Within DFT-r2SCAN, ordered Hf$_{0.25}$Zr$_{0.75}$N in R-3m is found to have a mean atoms-in-molecules (AIM) charge on Hf of 2.11 e, a mean atoms-in-molecules (AIM) charge on Zr of 1.95 e and a mean atoms-in-molecules (AIM) charge on N of -1.99 e.

CaYAu$_4$ in Amm2 was studied in DFT-r2SCAN, where its mean atoms-in-molecules (AIM) charge on Ca equals 1.41 e, its mean atoms-in-molecules (AIM) charge on Y equals 1.83 e and its mean atoms-in-molecules (AIM) charge on Au equals -0.81 e.